{"compound": "Co1 Lu1 Sn1", "space_group": "Pnma, orthorhombic", "system": "(101) facet", "method": "DFT (r2SCAN)", "adsorption energy of whole NH3 in r2SCAN [eV]": -1.20}
{"compound": "B2 Ti1 Zr1", "space_group": "Amm2, orthorhombic", "system": "(001) facet", "method": "DFT (r2SCAN)", "adsorption energy of whole NH3 in r2SCAN [eV]": -1.04}
{"compound": "Al1 Bi2 Ga1", "space_group": "I-42d, tetragonal", "system": "(110) facet", "method": "DFT (r2SCAN)", "adsorption energy of whole NH3 in r2SCAN [eV]": -1.28}
{"compound": "Ag4 Ce3 Sn4", "space_group": "Immm, orthorhombic", "system": "(121) facet", "method": "DFT (r2SCAN)", "adsorption energy of whole NH3 in r2SCAN [eV]": -1.05}
{"compound": "F1 O1 Ti1", "space_group": "P4/mmm, tetragonal", "system": "(110) facet", "method": "DFT (r2SCAN)", "adsorption energy of whole NH3 in r2SCAN [eV]": -1.01}
{"compound": "In3 Sr1 Zn1", "space_group": "I4mm, tetragonal", "system": "(101) facet", "method": "DFT (r2SCAN)", "adsorption energy of whole NH3 in r2SCAN [eV]": -0.75}
{"compound": "As4 Sc8 Se3", "space_group": "C2/m, monoclinic", "system": "(001) facet", "method": "DFT (r2SCAN)", "adsorption energy of whole NH3 in r2SCAN [eV]": -1.02}
{"compound": "cubic GaSb", "system": "(110) facet", "method": "DFT (r2SCAN)", "adsorption energy of whole NH3 in r2SCAN [eV]": -1.06}
{"compound": "Fe1 S6 Ta3", "space_group": "P6322, hexagonal", "system": "(0001) facet", "method": "DFT (r2SCAN)", "adsorption energy of whole NH3 in r2SCAN [eV]": -1.43}
{"compound": "La1 O4 Sb1", "space_group": "P21/c, monoclinic", "system": "(100) facet", "method": "DFT (r2SCAN)", "adsorption energy of whole NH3 in r2SCAN [eV]": -0.83}
{"compound": "Sc3 Se1", "space_group": "Pnma, orthorhombic", "system": "(031) facet", "method": "DFT (r2SCAN)", "adsorption energy of whole NH3 in r2SCAN [eV]": -1.15}
{"compound": "As1 S4 Sc5", "space_group": "C2/m, monoclinic", "system": "(31-2) facet", "method": "DFT (r2SCAN)", "adsorption energy of whole NH3 in r2SCAN [eV]": -0.91}
{"compound": "Au2AsP2", "space_group": "C2/m", "system": "(010) surface", "method": "DFT (r2SCAN)", "adsorption energy of whole NH3 in r2SCAN [eV]": -0.64}
{"compound": "Hf1 N4 Ti3", "space_group": "Cmmm, orthorhombic", "system": "(201) facet", "method": "DFT (r2SCAN)", "adsorption energy of whole NH3 in r2SCAN [eV]": -0.92}
{"compound": "In1 Sm5 Zn4", "space_group": "P4/mmm, tetragonal", "system": "(110) facet", "method": "DFT (r2SCAN)", "adsorption energy of whole NH3 in r2SCAN [eV]": -0.94}
{"compound": "B1 Hf4 N2", "space_group": "Cmcm, orthorhombic", "system": "(130) facet", "method": "DFT (r2SCAN)", "adsorption energy of whole NH3 in r2SCAN [eV]": -1.11}
{"compound": "Co1 Cu3 Ga6", "space_group": "P3m1, trigonal", "system": "(11-20) facet", "method": "DFT (r2SCAN)", "adsorption energy of whole NH3 in r2SCAN [eV]": -0.60}
{"compound": "Fe2 Ge3 Mn1", "space_group": "Cmmm, orthorhombic", "system": "(001) facet", "method": "DFT (r2SCAN)", "adsorption energy of whole NH3 in r2SCAN [eV]": -0.56}
{"compound": "C2 Co1 Pr1", "space_group": "Cc, monoclinic", "system": "(010) facet", "method": "DFT (r2SCAN)", "adsorption energy of whole NH3 in r2SCAN [eV]": -0.80}
{"compound": "Al11 Mg17 Si1", "space_group": "Cm, monoclinic", "system": "(11-1) facet", "method": "DFT (r2SCAN)", "adsorption energy of whole NH3 in r2SCAN [eV]": -0.97}
{"compound": "Ca2 Li3", "space_group": "Fdd2, orthorhombic", "system": "(111) facet", "method": "DFT (r2SCAN)", "adsorption energy of whole NH3 in r2SCAN [eV]": -0.81}
{"compound": "As2 Si2 Zr5", "space_group": "Cmce, orthorhombic", "system": "(100) facet", "method": "DFT (r2SCAN)", "adsorption energy of whole NH3 in r2SCAN [eV]": -0.98}
{"compound": "Al6 Co5 Mn1", "space_group": "Cmmm, orthorhombic", "system": "(100) facet", "method": "DFT (r2SCAN)", "adsorption energy of whole NH3 in r2SCAN [eV]": -0.90}
{"compound": "Al1 Cu1 Er2", "space_group": "Fm-3m, cubic", "system": "(110) facet", "method": "DFT (r2SCAN)", "adsorption energy of whole NH3 in r2SCAN [eV]": -1.02}